Simulation summary

formula, theory, shortest adatom–Ni bond length at the saddle point of the hop with the lowest activation energy [Å], "transition-state height above the clean surface's topmost atom, for the lowest-barrier hop [Å]", Bader charge at the transition state for the most favourable hop [e], size of the adatom's Hirshfeld spin moment at the activated state of the easiest hop [μ_B]
single Cl atom adsorbed on Ni(111), RPBE, 2.28, 1.95, -0.50, 0.06